Simulation summary

Formula & Space group & Case & Method & Calculated bandgap [eV] & experimental value \\
\hline
(001) AgIn$_4$ surface & I4/m & 7.3 Å film & r2SCAN+SOC & 0.0 & - \\
Br$_2$Yb & Pbca & - & HISS & 3.9 & - \\
(10-10) NiSiTi surface & P-62m & 10.5 Å film & HISS & 0.0 & - \\
NiSe2 & P-3m1 & sheet, 2 layers & rVV10 & 0.0 & - \\
(110) AlIrRhZn surface & F-43m & 6.3 Å film & DFT-r2SCAN & 0.0 & - \\
BaAg2BiAs & P4/nmm & (100) surface, 7.0 Å film & DFT-HSE06 & 0.0 & - \\
(110) C$_2$N$_3$Sc$_8$ surface & C2/m & 16.6 Å film & mBEEF & 0.0 & - \\
Rh$_2$SrZn & - & (11-20) film, about 11 Å thick (on the ordered crystal's own axes), with Co for the outermost Rh & HISS & 0.0 & - \\
Bi$_2$Te$_3$ & Pnma & - & rev-vdW-DF2 & 0.3 & Bi2Te3 (tellurobismuthite, R-3m): band gap = 0.15 eV \\
Sc4Zr5 & I4/mmm & (110) surface, 13.5 Å film & DFT (LDA) & 0.0 & - \\
O$_6$Rh$_2$Sr & P-31m & - & PBEsol+DMFT & 0.0 & - \\
(100) AgAu$_2$BaGa surface & I-4m2 & 8.9 Å film & DFT-r2SCAN & 0.0 & - \\
As$_2$Cs$_2$In$_2$S & - & (110) film, about 12 Å thick (on the ordered crystal's own axes) & HSE12 & 2.0 & - \\
MnCoAlB2 & Amm2 & (010) surface, 7.2 Å film & DFT-r2SCAN & 0.0 & - \\
ordered Sn$_{0.25}$Ge$_{0.75}$ & I-42d & - & r2SCAN+D3(BJ)+SOC & 0.0 & - \\
Co$_6$Si$_6$Ti & P6/mmm & - & HSE03 & 0.0 & - \\
(100) Au$_3$GaSn surface & P2$_1$/m & 10.9 Å film & DFT-HSE06 & 0.0 & - \\
(100) PdTa surface & P4/nmm & 6.6 Å film & MS1 & 0.0 & - \\
(10-10) GeSi$_2$Ti$_3$Zr$_3$ surface & P-62m & 12.2 Å film & MGGAC & 0.0 & - \\
(11-20) CoNi$_3$Ru$_2$ surface & P3m1 & 3.9 Å film & PBEsol+SOC & 0.0 & - \\
AlC$_2$Hf$_4$Te & P-6m2 & - & DFT-HSE06 & 0.0 & - \\
ZnHg2Se3 & Cm & - & DFT-PBEsol & 0.0 & - \\
AuIn$_2$Pd$_2$ & - & (100) film, about 11 Å thick (on the ordered crystal's own axes), with Cu for the outermost In & DFT-PBEsol & 0.0 & - \\
AgGa$_6$Sr & P4/mmm & - & HSE12s & 0.0 & - \\
(100) Au$_2$BaGaMg surface & I-4m2 & 4.4 Å film & DFT-HSE06 & 0.0 & - \\
(010) AlO$_4$W surface & P2$_1$/c & 9.0 Å film & TM & 0.0 & - \\
AlBaGaTe$_4$ & - & (100) film, about 8 Å thick (on the ordered crystal's own axes), with S for the outermost Te & HSEsol & 3.0 & - \\
Cd$_5$HgTe$_6$ & P31m & - & vdW-DF-cx & 0.5 & - \\
(001) Au$_2$Y surface & I4/mmm & 4.5 Å film & DFT-HSE06 & 0.0 & - \\
AuBi & P6$_3$/mmc & - & HSEsol & 0.0 & - \\
(010) CuLaO$_3$ surface & Pbcm & 19.0 Å film & vdW-DF3-opt1 & 0.6 & - \\
(001) CuGeZr surface & P4/nmm & 6.7 Å film & DFT-PBEsol & 0.0 & - \\